1. La3Y3P2As4 (space group #5), +1.5% uniaxial strain along [010]: DFT (r2SCAN) longest center-to-vertex distance in the As coordination polyhedron 3.074 Å, average transverse strain -0.380 %
2. Ta3Nb2VAs3P3 (space group #5), +3% uniaxial strain along [001]: DFT (r2SCAN) longest center-to-vertex distance in the As coordination polyhedron 2.663 Å, average transverse strain -0.710 %